DFT results

1. Bi<sub>2</sub>La<sub>6</sub>SbSe<sub>3</sub> (C2/m): r²SCAN+rVV10 plasma energy ħω_p 3.26 eV, Fermi velocity v<sub>F</sub> (rms) 5.30 ×10⁵ m/s, product of electrical resistivity ρ and carrier mean free path λ 25.5 ×10⁻¹⁶ Ω m², ħω_p,min 3.12 eV, plasma frequency along the direction where it is highest 3.51 eV, best-axis ρλ 22.1 ×10⁻¹⁶ Ω m²